Simulation summary

| Crystal | Case | Functional | Remark | E$_{th}$ (thermochemical, 0 K) [eV] |
|---|---|---|---|---|
| dissociative electron attachment to gas-phase MoF$_{4}$Cl yielding F⁻ and MoF$_{3}$Cl | - | B2GP-PLYP-D3(BJ)//ωB97X-D3(BJ) | not checked against measurements | 0.54 |
| dissociative electron ionisation of an isolated HfHCl$_{3}$ molecule into HfCl$_{3}$⁺, atomic hydrogen and 2 outgoing electrons | - | CCSD(T)//ωB97X-D3(BJ) | not checked against measurements | 11.05 |
| dissociative electron ionisation of an isolated MnCl(CO) molecule giving neutral Mn(CO), Cl⁺ and 2 outgoing electrons | - | CCSD(T)//ωB97X-D3(BJ) | not checked against measurements; spin-contaminated; a ligand is only loosely held, with no true bond | 16.73 |
| electron-impact ion-pair formation from gas-phase ZrOBr giving ZrBr⁺ and O⁻ | - | r2SCAN-D4//ωB97X-D3(BJ) | not checked against measurements | 12.95 |
| the gas-phase ion-pair formation e⁻ + AlCl2(OEt) → AlCl2⁻ + OEt⁺ (rearranged) + e⁻ | - | B2GP-PLYP-D3(BJ)//ωB97X-D3(BJ) | not checked against measurements | 8.89 |
| gas-phase dissociative ionization e⁻ + GeF4(NCMe) → GeF3(NCMe) + F⁺ + 2 e⁻ | NCMe: acetonitrile | PBE0-D3(BJ)//ωB97X-D3(BJ) | not checked against measurements | 22.49 |
| dissociative electron ionisation of an isolated SiF$_{3}$(NH$_{2}$) molecule giving neutral SiF$_{2}$(NH$_{2}$), F⁺ and 2 outgoing electrons | - | B2GP-PLYP-D3(BJ)//ωB97X-D3(BJ) | not checked against measurements | 24.33 |
| the gas-phase dissociative electron attachment e⁻ + 1,3-C4H6 → CH2CHCHCH + H⁻ | parent molecule: 1,3-butadiene | CCSD(T)//ωB97X-D3(BJ) | not checked against measurements | 4.04 |